amorphous mixed oxide of indium, gallium and zinc in the atomic proportions 1:2:1, O atom (bonded to 1 In, 2 Ga and 1 Zn at 1.89 to 2.26 Å), defect-free, melt-quenched sample 4; HSE06 on r2SCAN geometries (remark: such values missed their lab check; a learned potential made the glass); quadrupole coupling C_Q of ¹⁷O: 4.08 MHz
Ga2O3 (amorphous), O atom (bonded to 3 Ga; 3.14 Å from the defect) at an O vacancy (charge +2; the missing O was bonded to 3 Ga; nearest metals Ga at 1.9 Å, Ga at 2.1 Å, Ga at 2.3 Å, Ga at 3.0 Å and Ga at 3.1 Å); LAK on r2SCAN geometries (remark: such values missed their lab check; a learned potential made the glass; includes a lasting rearrangement of the glass); quadrupole coupling C_Q of ¹⁷O: 6.13 MHz
amorphous In-Zn oxide (In:Zn = 2:1), O atom (bonded to 3 In and 1 Zn; 3.45 Å from the defect) at interstitial H (charge -1; as a hydroxyl; nearest metals Zn at 2.5 Å, Zn at 2.6 Å, In at 2.6 Å, In at 2.6 Å and In at 2.8 Å); r²SCAN (remark: such values missed their lab check; a learned potential made the glass; it may ionize in a larger cell; metals trap two of the electrons, and in HSE06 such forms are almost never as stable as charge +1; includes a lasting rearrangement of the glass); quadrupole coupling C_Q of ¹⁷O: 2.43 MHz; field-gradient asymmetry η: 0.83
amorphous In-Ga-Zn oxide (In:Ga:Zn = 2:1:2), O atom (bonded to 3 In and 1 Ga at 2.08 to 2.25 Å), defect-free, quenched sample 3; HSE06 on r2SCAN geometries (remark: such values missed their lab check; a learned potential made the glass); quadrupole coupling C_Q of ¹⁷O: 2.08 MHz
InGaZnO4 (amorphous), O atom (bonded to 1 Ga and 2 Zn; 3.87 Å from the defect) at interstitial H (charge +1; as a hydroxyl; nearest metals Zn at 2.4 Å, Zn at 2.5 Å, Zn at 2.5 Å, In at 2.7 Å and Ga at 2.9 Å); LAK on r2SCAN geometries (remark: such values missed their lab check; a learned potential made the glass); quadrupole coupling C_Q of ¹⁷O: 5.00 MHz
amorphous mixed oxide of indium, gallium and zinc in the atomic proportions 4:2:3, O atom (bonded to 3 In; 3.48 Å from the defect) at an O vacancy (charge +2; the missing O was bonded to 2 In, 1 Ga and 1 Zn; nearest metals Ga at 2.1 Å, In at 2.4 Å, In at 2.5 Å, Zn at 2.7 Å and In at 3.0 Å); r²SCAN (remark: such values missed their lab check; a learned potential made the glass); quadrupole coupling C_Q of ¹⁷O: 5.59 MHz; field-gradient asymmetry η: 0.38
amorphous mixed oxide of indium, gallium and zinc in the atomic proportions 3:1:2, O atom (bonded to 3 In and 1 Zn; 3.76 Å from the defect) at an O vacancy holding two H (charge +2; as one H on metal and a hydroxyl; the missing O was bonded to 2 In and 1 Ga; nearest metals In at 2.1 Å, In at 2.4 Å, Ga at 2.4 Å, Ga at 3.2 Å and Zn at 3.5 Å); LAK on r2SCAN geometries (remark: such values missed their lab check; a learned potential made the glass); quadrupole coupling C_Q of ¹⁷O: -1.44 MHz
amorphous mixed oxide of indium, gallium and zinc in the atomic proportions 2:2:1, O atom (bonded to 2 Ga and 1 Zn at 1.85 to 2.13 Å), defect-free, melt-quenched sample 5; HSE06 on r2SCAN geometries (remark: such values missed their lab check; a learned potential made the glass); quadrupole coupling C_Q of ¹⁷O: 5.54 MHz
amorphous mixed oxide of indium, gallium and zinc in the atomic proportions 2:1:1, O atom (bonded to 1 In and 2 Ga; 3.80 Å from the defect) at interstitial H (charge -1; as a hydroxyl; nearest metals Zn at 2.1 Å, Zn at 2.3 Å, Ga at 2.3 Å, In at 2.7 Å and In at 3.0 Å); LAK on r2SCAN geometries (remark: such values missed their lab check; a learned potential made the glass; it may ionize in a larger cell; metals trap two of the electrons, and in HSE06 such forms are almost never as stable as charge +1); quadrupole coupling C_Q of ¹⁷O: 5.48 MHz
a-In-Zn-O (cation ratio In:Zn = 1:2), O atom (bonded to 2 In and 2 Zn; 3.67 Å from the defect) at interstitial H (charge +1; as a hydroxyl; nearest metals Zn at 2.3 Å, In at 2.6 Å, In at 2.8 Å, In at 2.9 Å and Zn at 3.2 Å); LAK on r2SCAN geometries (remark: such values missed their lab check; a learned potential made the glass); quadrupole coupling C_Q of ¹⁷O: -1.26 MHz
a-In-Ga-O (cation ratio In:Ga = 3:1), O atom (bonded to 4 In at 2.10 to 2.32 Å), defect-free, melt-quenched sample 2; LAK on r2SCAN geometries (remark: such values missed their lab check; a learned potential made the glass); quadrupole coupling C_Q of ¹⁷O: 3.46 MHz
amorphous mixed oxide of indium, gallium and zinc in the atomic proportions 5:1:3, O atom (bonded to 2 In and 2 Zn; 3.31 Å from the defect) at an O vacancy holding two H (charge 0; as two H on metals; the missing O was bonded to 2 In and 1 Zn; nearest metals In at 2.1 Å, In at 2.1 Å, Zn at 2.2 Å, In at 3.2 Å and Zn at 3.2 Å); r²SCAN (remark: such values missed their lab check; a learned potential made the glass; the sign means little, as η is near 1); quadrupole coupling C_Q of ¹⁷O: 2.21 MHz; field-gradient asymmetry η: 0.96
a-In-Ga-O (cation ratio In:Ga = 1:1), O atom (bonded to 2 In and 1 Ga at 1.81 to 2.13 Å), defect-free, melt-quenched sample 2; HSE06 on r2SCAN geometries (remark: such values missed their lab check; a learned potential made the glass); quadrupole coupling C_Q of ¹⁷O: 5.45 MHz
a-Ga-Zn-O (cation ratio Ga:Zn = 5:1), O atom (bonded to 3 Ga; 2.95 Å from the defect) at an O vacancy holding one H (charge -1; as H on metal; the missing O was bonded to 3 Ga; nearest metals Ga at 1.5 Å, Ga at 1.7 Å, Ga at 2.1 Å, Ga at 3.2 Å and Ga at 3.4 Å); r²SCAN (remark: such values missed their lab check; a learned potential made the glass; metals trap two of the electrons, and in HSE06 such forms are almost never as stable as charge +1); quadrupole coupling C_Q of ¹⁷O: 6.19 MHz; field-gradient asymmetry η: 0.32
amorphous In-Zn oxide (In:Zn = 1:1), O atom (bonded to 1 In and 2 Zn; to 1 In and 3 Zn without the defect; 2.86 Å from the defect) at interstitial H (charge -1; as a hydroxyl; nearest metals In at 2.6 Å, In at 2.6 Å, Zn at 2.7 Å, In at 2.7 Å and Zn at 2.7 Å); r²SCAN (remark: such values missed their lab check; a learned potential made the glass; the structure isn't a minimum in HSE06; it may ionize in a larger cell; metals trap two of the electrons, and in HSE06 such forms are almost never as stable as charge +1; includes a lasting rearrangement of the glass); quadrupole coupling C_Q of ¹⁷O: 3.70 MHz; field-gradient asymmetry η: 0.46
amorphous mixed oxide of indium, gallium and zinc in the atomic proportions 3:1:1, O atom (bonded to 2 In and 2 Zn; to 2 In and 1 Zn without the defect; 2.55 Å from the defect) at an O vacancy holding one H (charge +1; as H on metal; the missing O was bonded to 1 In and 3 Zn; nearest metals Zn at 2.0 Å, Zn at 2.1 Å, Zn at 2.4 Å, In at 2.5 Å and In at 3.0 Å); HSE06 on r2SCAN geometries (remark: such values missed their lab check; a learned potential made the glass; the sign means little, as η is near 1); quadrupole coupling C_Q of ¹⁷O: 4.19 MHz
amorphous mixed oxide of indium, gallium and zinc in the atomic proportions 1:3:2, O atom (bonded to 1 In, 1 Ga and 2 Zn at 1.94 to 2.30 Å), defect-free, melt-quenched sample 5; r²SCAN (remark: such values missed their lab check; a learned potential made the glass; the sign means little, as η is near 1); quadrupole coupling C_Q of ¹⁷O: 2.08 MHz; field-gradient asymmetry η: 0.92
amorphous mixed oxide of indium, gallium and zinc in the atomic proportions 4:1:1, O atom (bonded to 2 In and 1 Ga; 2.72 Å from the defect) at interstitial H (charge -1; as a hydroxyl; nearest metals In at 2.4 Å, In at 2.4 Å, In at 2.5 Å, In at 2.9 Å and Ga at 3.0 Å); LAK on r2SCAN geometries (remark: such values missed their lab check; a learned potential made the glass; metals trap two of the electrons, and in HSE06 such forms are almost never as stable as charge +1; includes a lasting rearrangement of the glass); quadrupole coupling C_Q of ¹⁷O: 4.96 MHz
amorphous mixed oxide of indium, gallium and zinc in the atomic proportions 10:1:1, O atom (neighbours In at 2.04 Å (which has 4 O), In at 2.07 Å (5 O), In at 2.15 Å (5 O); 2.58 Å from the defect) at an O vacancy holding one H (charge +1; as H on metal; the missing O was bonded to 3 In; nearest metals In at 2.0 Å, In at 2.3 Å, In at 2.4 Å, In at 3.1 Å and In at 3.6 Å); r²SCAN (remark: such values missed their lab check; a learned potential made the glass); quadrupole coupling C_Q of ¹⁷O: 5.28 MHz; field-gradient asymmetry η: 0.32
amorphous mixed oxide of indium, gallium and zinc in the atomic proportions 1:1:4, O atom (bonded to 1 In and 3 Zn at 1.96 to 2.41 Å), defect-free, melt-quenched sample 3; r2SCAN with semicore states (remark: such values missed their lab check; a learned potential made the glass); quadrupole coupling C_Q of ¹⁷O: -2.70 MHz
a-In-Ga-O (cation ratio In:Ga = 1:5), O atom (bonded to 1 In and 2 Ga; 2.48 Å from the defect) at an O vacancy holding two H (charge 0; as two H on metals; the missing O was bonded to 3 Ga; nearest metals Ga at 2.0 Å, Ga at 2.0 Å, Ga at 2.5 Å, Ga at 3.2 Å and Ga at 3.6 Å); LAK on r2SCAN geometries (remark: such values missed their lab check; a learned potential made the glass); quadrupole coupling C_Q of ¹⁷O: 3.70 MHz
amorphous In-Zn oxide (In:Zn = 5:1), O atom (bonded to 3 In and 1 Zn; to 2 In and 1 Zn without the defect; 3.54 Å from the defect) at an O vacancy (charge +2; the missing O was bonded to 4 In; nearest metals In at 2.3 Å, In at 2.5 Å, In at 2.6 Å, In at 2.7 Å and Zn at 3.2 Å); HSE06 on r2SCAN geometries (remark: such values missed their lab check; a learned potential made the glass); quadrupole coupling C_Q of ¹⁷O: 4.16 MHz
In2O3 (amorphous), O atom (bonded to 4 In; 1.93 Å from the defect) at interstitial H (charge +1; as a hydroxyl; nearest metals In at 2.5 Å, In at 2.5 Å, In at 2.6 Å, In at 2.7 Å and In at 2.8 Å); LAK on r2SCAN geometries (remark: such values missed their lab check; a learned potential made the glass); quadrupole coupling C_Q of ¹⁷O: 1.57 MHz
amorphous mixed oxide of indium, gallium and zinc in the atomic proportions 3:2:1, O atom (bonded to 2 In and 1 Ga at 1.87 to 2.21 Å), defect-free, melt-quenched sample 2; LAK on r2SCAN geometries (remark: such values missed their lab check; a learned potential made the glass); quadrupole coupling C_Q of ¹⁷O: 3.62 MHz
amorphous In-Ga-Zn oxide (In:Ga:Zn = 1:1:2), O atom (bonded to 1 Ga and 3 Zn; 3.73 Å from the defect) at an O vacancy (charge +2; the missing O was bonded to 2 In and 2 Zn; nearest metals In at 2.0 Å, Zn at 2.4 Å, In at 2.5 Å, Zn at 3.2 Å and Zn at 3.3 Å); LAK on r2SCAN geometries (remark: such values missed their lab check; a learned potential made the glass; includes a lasting rearrangement of the glass; the sign means little, as η is near 1); quadrupole coupling C_Q of ¹⁷O: -2.88 MHz